Simulation summary

* amorphous In-Ga oxide (In:Ga = 3:1), In atom (neighbours O at 2.08, 2.14, 2.19, 2.22, 2.22 and 2.23 Å; nearest metal In at 3.15 Å; 2.58 Å from the defect) at interstitial H (charge +1; as a hydroxyl; nearest metals In at 2.6 Å, In at 2.6 Å, In at 2.6 Å, In at 2.8 Å and In at 3.2 Å): HSE06 ΔSCF on r2SCAN geometries (remark: not checked against measurements; a learned potential made the glass; includes a lasting rearrangement of the glass; without the cell's charged background, about 0.2 eV higher per unit of positive charge) In 3d XPS binding energy shift vs. the mean over In atoms in the defect-free film -0.31 eV
* intermediate of the gas-phase ligand exchange W((CH3)3CN)2(N(CH3)2)2 + AlH3 → WH((CH3)3CN)2(N(CH3)2) + AlH2(N(CH3)2), 2S+1 = 1, both reactant-side and product-side bonds present: ωB97M-V//ωB97X-D3(BJ) (remark: not checked against measurements) 298 K enthalpy referenced to the isolated reactants -132.6 kJ mol⁻¹
* o-HfO<sub>2</sub> [Pca2<sub>1</sub>, #29], Al-Ta pair (Al<sub>Hf</sub>–Ta<sub>Hf</sub>), charge -1, spin 1/2, about C1 symmetry, nucleus: O with 1 Al at 2.04 Å, 2 Hf at 2.15 to 2.28 Å and 1 Ta at 2.26 Å, 2.26 Å from the atom with the most spin: DD-PBE0 on HSE06 geometries (remark: the electron may be partly the host's own) Fermi contact hyperfine coupling a<sub>iso</sub> of ¹⁷O -0.51 MHz, anisotropic ¹⁷O hyperfine coupling constant b (A∥ = a + 2b) -4.06 MHz, quadrupolar coupling constant χ of oxygen-17 -1.33 MHz, Voronoi spin population of the atom 0.037 electrons
* AsB [F-43m, #216], substitutional Ge on the B site at the As-core 30° Shockley partial, Burgers vector 1/6⟨112⟩, line along ⟨110⟩, glide plane (111), core structure: glide set, with its core atoms paired along the line, one defect per 13.5 Å of line: HSE06 on r2SCAN geometries (remark: not checked against measurements; includes the potential of a charged line, which depends on the cell) +1/-1 charge-state transition energy at the dislocation core, referenced to the bulk valence band edge 0.82 eV
* reaction Ru(acac)2(CO)2* → Ru(CH3C(O)CC(CH3)O)(acac)(CO)2* + H* on Al-terminated RuAl(100), acac: acetylacetonate: harmonic transition-state theory on r2SCAN+rVV10//rev-vdW-DF2 (remark: the same calculation in rev-vdW-DF2 missed its lab check on barriers; the barrier may be far too high, as the path may not begin at the reactant's lowest pose) log10 of the rate constant of the forward reaction in s⁻¹ at 200 °C -1.2, log10 of the rate constant of the forward reaction in s⁻¹ at 300 °C 1.1, log10 of the rate constant of the forward reaction in s⁻¹ at 400 °C 2.7
* Ge(001)-(2×1):Cl surface, apart from the reacting sites, reaction SiH3Cl(g) → SiH3* + Cl* (dissociative adsorption) at the two atoms of one dimer (bare Ge and bare Ge), A = 2.56 nm² per surface cell: transition-state theory on RPBE//r2SCAN+rVV10 (remark: r2SCAN+rVV10 missed its lab check on barriers) log10 of the gas-surface reaction rate in s⁻¹ per free site at a reactant gas pressure of 1 Torr and 300 °C -5.0, log10 of the gas-surface reaction rate in s⁻¹ per free site at a reactant gas pressure of 1 Torr and 400 °C -4.0, log10 of the gas-surface reaction rate in s⁻¹ per free site at a reactant gas pressure of 1 Torr and 500 °C -3.2
* adsorbate-free β-phase Mo<sub>2</sub>N(001), ordered monolayer of the carboxylic acid C19H38O2 (R-COOH → RCOO* + ½ H2, R = octadecyl), Γ = 5.54 molecules nm⁻², 1/cell: BEEF-vdW on rev-vdW-DF2 geometries (remark: not checked against measurements; r2SCAN+rVV10's magnetism here may be an artefact) bare-surface work function Φ<sub>0</sub> 4.06 eV
* cubic O<sub>3</sub>Y<sub>2</sub>, Ge-N pair (Ge<sub>Y</sub>–N<sub>O</sub>), charge +3, C1 symmetry, local vibrational mode: the 2nd highest of 2, mainly a stretch of Ge-N: PBEsol at r2SCAN's lattice (remark: its lab check passed, but had no case like this; may lie within the host's longitudinal optical band) mode frequency (harmonic) 619 cm-1
* β-Si<sub>3</sub>N<sub>4</sub>(10-10) with NH<sub>2</sub> and NH coverages of 4.5 and 4.5 nm⁻², etch step (*N)Si(OH)3 + H2O(g) → *NH + Si(OH)4(g) (H2O breaking the last Si-N back bond; once the site has reacted with 2 H2O; the site also has a dative bond to *NH2), simulation cell of 1.32 nm²: HSE06-D3(BJ)//r2SCAN+rVV10 theoretical electronic band gap of the thin slab prior to the step, with surface states included 4.69 eV, E<sub>HOMO</sub> − E<sub>vac</sub> of the slab before reaction -5.67 eV, LUMO level of the slab before the etch step (E<sub>vac</sub> = 0) -0.98 eV, theoretical E<sub>g</sub> (thin slab with surface states, after the step, any gaseous product desorbed) 4.59 eV, highest occupied energy level of the slab relative to vacuum after the reaction step and removal of any gaseous product -5.49 eV, slab LUMO energy vs. vacuum after reaction, with any gas-phase product removed -0.89 eV
* α-Al<sub>2</sub>O<sub>3</sub>(0001) hydroxylated to 15.3 bridging OH/nm², reaction O-H* + In(acac)3 → O-In(acac)2* + Hacac (first ligand exchange), in-plane supercell area of 1.37 nm²: r2SCAN+rVV10 product bond length r(In–O) for the newly formed bond 2.06 Å
* ordered Hf<sub>0.5</sub>Zr<sub>0.5</sub>O<sub>2</sub> [Pc, #7], W-vacancy pair (W<sub>Hf</sub>–V<sub>O</sub>), polar orthorhombic phase, Hf and Zr in alternate (001) planes, charge -1, spin 1/2, on the O site with 1 Hf and 2 Zr at a mean 2.11 Å, about C1 symmetry, nucleus: Zr with 6 O at 2.15 to 2.40 Å and 1 W at 2.81 Å, 2.81 Å from the atom with the most spin: DFT-HSE06 (remark: not checked against measurements; this charge is never the stable one; the ground state is unsure) e²qQ/h (⁹¹Zr) -47.7 MHz, asymmetry parameter η 0.82
* the gas-phase oxidative addition Rh(C2H4)Cp + H2S → RhH(C2H4)Cp(SH): PBE0-D3(BJ)//ωB97X-D3(BJ) (remark: the same calculation in ωB97M-V missed its lab check on transition metals' reaction enthalpies) 298 K reaction enthalpy -122.6 kJ mol⁻¹
* MgO [Fm-3m], F on O's site next to Ga on Mg's site, charge +1, spin 1/2, about C4v symmetry, nucleus: O with 5 Mg at 2.09 to 2.13 Å and 1 Ga at 2.15 Å, 2.15 Å from the atom with the most spin, mean of 4 alike: DD-PBE0 on HSE06 geometries (remark: this charge is never the stable one) Fermi contact hyperfine coupling a<sub>iso</sub> of ¹⁷O -109 MHz, anisotropic ¹⁷O hyperfine coupling constant b (A∥ = a + 2b) -13.1 MHz, quadrupolar coupling constant χ of oxygen-17 -1.46 MHz, Voronoi spin population of the atom 0.087 electrons
* gaseous SiH3(OMe), name: methoxysilane: binary-encounter-Bethe (BEB) theory on G0W0 levels//ωB97X-D3(BJ) (remark: not checked against measurements) k<sub>iz</sub> (Maxwellian, T<sub>e</sub> = 2 eV) 1.2e-16 m³/s, k<sub>iz</sub> (Maxwellian, T<sub>e</sub> = 3 eV) 1.3e-15 m³/s, k<sub>iz</sub> (Maxwellian, T<sub>e</sub> = 5 eV) 9.8e-15 m³/s, k<sub>iz</sub> (Maxwellian, T<sub>e</sub> = 10 eV) 5.7e-14 m³/s
* amorphous indium-zinc oxide (1:1 In:Zn), In atom (bonded to 6 O at 2.10 to 2.28 Å), pristine structure from quench run 6: DFT-r2SCAN (remark: such values missed their lab check, which had only other elements; a learned potential made the glass) indium-115 quadrupolar coupling C_Q 144 MHz, electric field gradient asymmetry parameter 0.68
* gas-phase protolysis Ni(Me-amd)2 + N2H4 → Ni(Me-amd)(NH2NH) + HMe-amd, HMe-amd: N,N'-dimethylacetamidine, Me-amd: N,N'-dimethylacetamidinate: ωB97X-D3(BJ) activation entropy at 298 K and 1 bar relative to the separated reactants on the singlet surface -181.1 J/(mol K), zero-point energy correction to the activation enthalpy from separated reactants (singlet pathway) -0.8 kJ mol⁻¹
* MoSSe bilayer sliding from AbA BcB to AbA CaC stacking, lower layer S-Mo-Se and upper layer Se-Mo-S from the bottom, compressive normal stress of 2 GPa across the layers, letters run bottom to top, capital letters denote anions: DFT (LDA) (remark: not checked against measurements) cell parameter a (kept at the isolated-layer value) 3.182 Å, shift in the vacuum electrostatic potential step, Δ(V<sub>above</sub> − V<sub>below</sub>) 150.7 mV, switchable P_2D (half the absolute change in vertical dipole per area) 0.667 pC/m, sliding energy barrier 31.95 meV per unit cell, sliding barrier per area ΔE/A 3.644 meV/Å², interlayer shear strength 1005 MPa
* pristine Mo(110), band of the rock of CH3 bonded to N (the 3rd highest in wavenumber of 4 such; one mode per cell) at the reacting site before the step NMe2* → NMe* + CH3* (earlier: NMe2 is adsorbed alone), in-plane cell area of 1.1 nm²: DFT-PBEsol (remark: such values missed their lab check in r2SCAN+rVV10) harmonic normal-mode frequency 1023 cm-1
* 2×1-reconstructed (100) face of silicon with each row consisting of identically oriented NH<sub>2</sub>–Si–Si–H dimers, band of the Si-N stretch of NH2 bonded to Si (2 modes per cell) at the reacting site after the step N-H* + SiMe3(NMe2) → N-SiMe3* + HNMe2, in-plane cell area of 1.2 nm²: rev-vdW-DF2 (remark: the product may have lower forms) bond length averaged over the stretching bonds 1.767 Å
* solid Ga2(tmeda)(Me)6, crystalline molecular solid, P21/c symmetry, primitive-cell Z = 2: PBE0-D4//rev-vdW-DF2 (remark: the same calculation in rev-vdW-DF2 missed its lab check on differences between like compounds; melting and decomposition are ignored; this method overstates metal-organics' vapor pressures, on average over tenfold; a very soft mode may overstate the entropy and pressure) decadic logarithm of the saturation pressure p<sub>sat</sub> in Pa at 25 °C -0.7, decadic logarithm of the saturation pressure p<sub>sat</sub> in Pa at 50 °C 0.7
* amorphous Ru30W45N25, melt-quenched: DFT-PBEsol (remark: a learned potential made the glass) gravimetric density 14.9 g/cm3
* wurtzite GaN [P6<sub>3</sub>mc, #186], Ge-vacancy pair (Ge<sub>Ga</sub>–V<sub>Ga</sub>), spin-polarized, total moment 2 μB at charge state 0 and 1 μB at charge state -1: HISS (remark: such barriers missed their lab check, and real ones can be far lower) ΔE<sub>b</sub> for e⁻ capture (Marcus), initial charge state 0 0.73 eV, Marcus activation energy for hole capture by the defect in charge state -1 0.48 eV
* rock salt AlN with Ti on 2.08% of the cation sites and C on 2.08% of the anion sites, stress-free, one quasi-random Al47TiCN47 cell: DFT (LDA) (remark: the same calculation in r2SCAN+rVV10 missed its lab check) energy above the wurtzite phase 184.1 meV per formula unit
* argutite (GeO<sub>2</sub>), F-Si pair (F<sub>O</sub>–Si<sub>Ge</sub>), defect charge +1, point group C2v: DFT-r2SCAN minimum Si-O bond distance at the defect site 1.700 Å, mean F–Ge distance (defect F to 2 Ge neighbours) 2.006 Å, net integrated spin magnetization 0 μB
* interfacial O vacancy in the SiO<sub>2</sub>/Si(001) model 3, 0.9 Å into the Si from interface 1, total charge 0, reaction: Si-Si + H2O → Si-OH + H-Si: r2SCAN + harmonic transition-state theory (remark: one path at one site in one model; the bonds that change differ from those named; the reactants have a lower arrangement; only H's modes are counted, with one too many at the saddle; no tunnelling; not checked against measurements) H/D KIE for the forward step at 125 °C 1.7, H/D KIE for the forward step at 400 °C 1.3
* reactant adduct of the vapor-phase abstraction step Al(CH<sub>3</sub>)<sub>2</sub>Cl + O → Al(CH<sub>2</sub>)(CH<sub>3</sub>)Cl + OH, spin multiplicity 3: PW6B95-D3(BJ)//ωB97X-D3(BJ) (remark: not checked against measurements) 298 K enthalpy referenced to the isolated reactants -151.7 kJ mol⁻¹
* 3-atom tungsten cluster on the bare (110) surface of rutile TiO<sub>2</sub>, no reaction with the surface: r2SCAN+rVV10 (remark: this method missed its lab check; rests on an intact structure that is metastable against reacting with the surface; depends on the slab's thickness) flat-lying to heaped or upright conversion energy 0.10 eV
* pristine Ir(111), band of the C-H stretch of CH3 bonded to N (the lower in wavenumber of 2 such; 3 modes per cell) at the reacting site after the step Hf(NMe2)4 → Hf(NMe2)3* + NMe2*, in-plane cell area of 1.0 nm²: rev-vdW-DF2 (remark: the product may have lower forms) bond length averaged over the stretching bonds 1.112 Å
* gaseous In(OH)(Me-amd)2, name: bis(N,N'-dimethylacetamidinato)(hydroxo)indium: ωB97M-V without VV10//ωB97X-D3(BJ) molecular dipole moment 4.18 D
* threefold-coordinated Si with back bonds to one Ge, one O and one Si near the interface of HfO<sub>2</sub>/SiO<sub>2</sub> on Si-strained Si<sub>0.5</sub>Ge<sub>0.5</sub>(001), 0.4 Å into the Si0.5Ge0.5 from interface 4, the lower (001) face of Si0.5Ge0.5 against SiO2, total charge 0, reaction: Si-H + H2O → Si-OH + H2: DFT-r2SCAN (remark: one path at one site in one model; not checked against measurements) reactant-state energy measured from the neutral passivated site and a gas-phase H<sub>2</sub>O molecule at infinite separation -1.36 eV, relative energy of the transition structure (zero: neutral passivated defect alone + gaseous H<sub>2</sub>O) 1.03 eV
* (111)-oriented rocksalt-TaN/fcc-Ir heterointerface with N termination on the TaN side, stack given from the bottom upwards, 3:4 matched surface cells, coherency strain up to 0.5%, azimuthal misorientation 30° between successive crystals' close-packed rows: DFT-r2SCAN (remark: an idealized interface; a layer is distorted or partly rebuilt) net Bader charge per unit area on the bottom TaN layer 7.7 e/nm², σ<sub>Bader</sub>(Ir, top) -7.7 e/nm²
* one calcium atom on an unsupported 1H-phase MoTe<sub>2</sub> monolayer with one tellurium vacancy on the upper side: r2SCAN+rVV10 (remark: this method missed its lab check) adsorption energy at the most stable site, relative to the isolated atom (positive = bound) 4.05 eV, ΔE<sub>TS</sub> for atom permeation, referenced to the gas-phase atom -0.07 eV, most favorable site energy measured from bulk calcium -1.81 eV, transition-state energy for passing through the sheet, relative to bulk Ca 2.17 eV, energy of the most strongly bound site measured from the adatom state on the pristine sheet -2.65 eV, transition-state energy for passing through the sheet, relative to an adatom on the pristine sheet 1.33 eV